DFT results

rhombohedral CsPoF₆ in No. 166 by DFT (r2SCAN) -> nearest neighbours (Po–F) 2.05 Å, nearest neighbours (Cs–F) 3.11 Å